First-principles data

| Formula | Space group | Functional | Result |
|---|---|---|---|
| Zr₂Pt₂Ga | C2/c | r²SCAN | unscreened plasma frequency 2.65 eV; rms band velocity at the Fermi level 2.31 ×10⁵ m/s; ρ·λ 18.1 ×10⁻¹⁶ Ω m²; min. plasma freq. 2.42 eV; highest plasma frequency ωp in any direction 2.82 eV; ρ × λ (best axis) 16.0 ×10⁻¹⁶ Ω m² |
| Ag₂AuAsTe₄ | P2/m | r²SCAN+rVV10 | unscreened plasma frequency 2.92 eV; rms band velocity at the Fermi level 6.06 ×10⁵ m/s; ρ·λ 36.7 ×10⁻¹⁶ Ω m²; min. plasma freq. 2.14 eV; highest plasma frequency ωp in any direction 3.48 eV; ρ × λ (best axis) 27.2 ×10⁻¹⁶ Ω m² |
| Y₃Zn₂Si₃ | Cmcm | r²SCAN | unscreened plasma frequency 2.70 eV; rms band velocity at the Fermi level 3.47 ×10⁵ m/s; ρ·λ 25.1 ×10⁻¹⁶ Ω m²; min. plasma freq. 2.42 eV; highest plasma frequency ωp in any direction 3.04 eV; ρ × λ (best axis) 20.5 ×10⁻¹⁶ Ω m² |
| SrRuAs₂ | P4/nmm | r²SCAN | unscreened plasma frequency 5.37 eV; rms band velocity at the Fermi level 7.96 ×10⁵ m/s; ρ·λ 17.5 ×10⁻¹⁶ Ω m²; min. plasma freq. 0.50 eV; highest plasma frequency ωp in any direction 6.57 eV; ρ × λ (best axis) 11.8 ×10⁻¹⁶ Ω m² |
| Ti₃CO | C2/c | r²SCAN | unscreened plasma frequency 2.06 eV; rms band velocity at the Fermi level 1.78 ×10⁵ m/s; ρ·λ 22.4 ×10⁻¹⁶ Ω m²; min. plasma freq. 1.77 eV; highest plasma frequency ωp in any direction 2.27 eV; ρ × λ (best axis) 19.4 ×10⁻¹⁶ Ω m² |
| Y3CoIn | P-1 | r²SCAN | unscreened plasma frequency 1.69 eV; rms band velocity at the Fermi level 2.18 ×10⁵ m/s; ρ·λ 40.6 ×10⁻¹⁶ Ω m²; min. plasma freq. 1.18 eV; highest plasma frequency ωp in any direction 2.15 eV; ρ × λ (best axis) 26.5 ×10⁻¹⁶ Ω m² |
| La₂Mg₂Sb₃ | C2/m | r²SCAN+rVV10 | unscreened plasma frequency 1.72 eV; rms band velocity at the Fermi level 2.38 ×10⁵ m/s; ρ·λ 45.1 ×10⁻¹⁶ Ω m²; min. plasma freq. 1.13 eV; highest plasma frequency ωp in any direction 2.24 eV; ρ × λ (best axis) 27.2 ×10⁻¹⁶ Ω m² |
| Hf₃Pd₂Si₄ | C2/m | r²SCAN | unscreened plasma frequency 2.95 eV; rms band velocity at the Fermi level 3.94 ×10⁵ m/s; ρ·λ 24.2 ×10⁻¹⁶ Ω m²; min. plasma freq. 2.70 eV; highest plasma frequency ωp in any direction 3.36 eV; ρ × λ (best axis) 19.8 ×10⁻¹⁶ Ω m² |
| LaInGa | P3m1 | r²SCAN | unscreened plasma frequency 3.50 eV; rms band velocity at the Fermi level 5.09 ×10⁵ m/s; ρ·λ 21.1 ×10⁻¹⁶ Ω m²; min. plasma freq. 3.39 eV; highest plasma frequency ωp in any direction 3.55 eV; ρ × λ (best axis) 20.4 ×10⁻¹⁶ Ω m² |
| Mg₃Pd | P6₃cm | r²SCAN | unscreened plasma frequency 5.35 eV; rms band velocity at the Fermi level 7.03 ×10⁵ m/s; ρ·λ 13.1 ×10⁻¹⁶ Ω m²; min. plasma freq. 5.29 eV; highest plasma frequency ωp in any direction 5.48 eV; ρ × λ (best axis) 11.9 ×10⁻¹⁶ Ω m² |
| Zr₂Ti₃Ru | R3̄m | r²SCAN | unscreened plasma frequency 2.75 eV; rms band velocity at the Fermi level 2.22 ×10⁵ m/s; ρ·λ 15.7 ×10⁻¹⁶ Ω m²; min. plasma freq. 2.59 eV; highest plasma frequency ωp in any direction 3.05 eV; ρ × λ (best axis) 12.7 ×10⁻¹⁶ Ω m² |
| Yb₂CuGe₆ | Amm2 | r²SCAN | unscreened plasma frequency 3.87 eV; rms band velocity at the Fermi level 4.49 ×10⁵ m/s; ρ·λ 16.0 ×10⁻¹⁶ Ω m²; min. plasma freq. 2.07 eV; highest plasma frequency ωp in any direction 4.55 eV; ρ × λ (best axis) 11.9 ×10⁻¹⁶ Ω m² |
| La₃RhIn₅ | P6̄2m | r²SCAN | unscreened plasma frequency 2.39 eV; rms band velocity at the Fermi level 3.60 ×10⁵ m/s; ρ·λ 33.0 ×10⁻¹⁶ Ω m²; min. plasma freq. 1.78 eV; highest plasma frequency ωp in any direction 2.65 eV; ρ × λ (best axis) 27.1 ×10⁻¹⁶ Ω m² |
| Sc₄PdGa₃ | Pmm2 | r²SCAN | unscreened plasma frequency 2.96 eV; rms band velocity at the Fermi level 3.34 ×10⁵ m/s; ρ·λ 20.7 ×10⁻¹⁶ Ω m²; min. plasma freq. 1.70 eV; highest plasma frequency ωp in any direction 4.26 eV; ρ × λ (best axis) 10.9 ×10⁻¹⁶ Ω m² |
| Cs₂NaSnSb₂ | Ibam | r²SCAN+rVV10 | unscreened plasma frequency 1.75 eV; rms band velocity at the Fermi level 4.45 ×10⁵ m/s; ρ·λ 73.4 ×10⁻¹⁶ Ω m²; min. plasma freq. 0.23 eV; highest plasma frequency ωp in any direction 2.66 eV; ρ × λ (best axis) 33.0 ×10⁻¹⁶ Ω m² |
| CrFe₂Ni₆ | Fmmm | r²SCAN | unscreened plasma frequency 4.25 eV; rms band velocity at the Fermi level 3.18 ×10⁵ m/s; ρ·λ 11.5 ×10⁻¹⁶ Ω m²; min. plasma freq. 4.01 eV; highest plasma frequency ωp in any direction 4.59 eV; ρ × λ (best axis) 9.40 ×10⁻¹⁶ Ω m² |
| Sc₃Ga₂Al | P4/mmm | r²SCAN | unscreened plasma frequency 3.51 eV; rms band velocity at the Fermi level 4.67 ×10⁵ m/s; ρ·λ 20.5 ×10⁻¹⁶ Ω m²; min. plasma freq. 3.29 eV; highest plasma frequency ωp in any direction 3.61 eV; ρ × λ (best axis) 20.5 ×10⁻¹⁶ Ω m² |
| NbNi₁₅Cu₄ | P4/mmm | r²SCAN | unscreened plasma frequency 3.16 eV; rms band velocity at the Fermi level 2.40 ×10⁵ m/s; ρ·λ 14.9 ×10⁻¹⁶ Ω m²; min. plasma freq. 2.29 eV; highest plasma frequency ωp in any direction 3.51 eV; ρ × λ (best axis) 12.6 ×10⁻¹⁶ Ω m² |
| PdPtCuAl | F-43m | r²SCAN | unscreened plasma frequency 7.04 eV; rms band velocity at the Fermi level 8.25 ×10⁵ m/s; ρ·λ 8.81 ×10⁻¹⁶ Ω m² |
| Rh₆Ga₅Al | Immm | r²SCAN | unscreened plasma frequency 4.99 eV; rms band velocity at the Fermi level 6.68 ×10⁵ m/s; ρ·λ 15.5 ×10⁻¹⁶ Ω m²; min. plasma freq. 4.89 eV; highest plasma frequency ωp in any direction 5.10 eV; ρ × λ (best axis) 14.8 ×10⁻¹⁶ Ω m² |
| AuSnAs₂ | C2/m | r²SCAN | unscreened plasma frequency 5.89 eV; rms band velocity at the Fermi level 10.3 ×10⁵ m/s; ρ·λ 15.6 ×10⁻¹⁶ Ω m²; min. plasma freq. 4.73 eV; highest plasma frequency ωp in any direction 6.74 eV; ρ × λ (best axis) 12.8 ×10⁻¹⁶ Ω m² |
| Na₂CrSb₂S₆ | C2/m | r²SCAN | unscreened plasma frequency 1.53 eV; rms band velocity at the Fermi level 2.57 ×10⁵ m/s; ρ·λ 61.6 ×10⁻¹⁶ Ω m²; min. plasma freq. 0.60 eV; highest plasma frequency ωp in any direction 1.98 eV; ρ × λ (best axis) 39.5 ×10⁻¹⁶ Ω m² |
| C16H12FeN6S4 | P21/c | r²SCAN+rVV10 | unscreened plasma frequency 0.58 eV; rms band velocity at the Fermi level 1.05 ×10⁵ m/s; ρ·λ 170 ×10⁻¹⁶ Ω m²; min. plasma freq. 0.03 eV; highest plasma frequency ωp in any direction 1.01 eV; ρ × λ (best axis) 57.0 ×10⁻¹⁶ Ω m² |
| Ag4SnF10 | I4/m | r²SCAN | unscreened plasma frequency 0.49 eV; rms band velocity at the Fermi level 0.54 ×10⁵ m/s; ρ·λ 128 ×10⁻¹⁶ Ω m²; min. plasma freq. 0.19 eV; highest plasma frequency ωp in any direction 0.81 eV; ρ × λ (best axis) 51.4 ×10⁻¹⁶ Ω m² |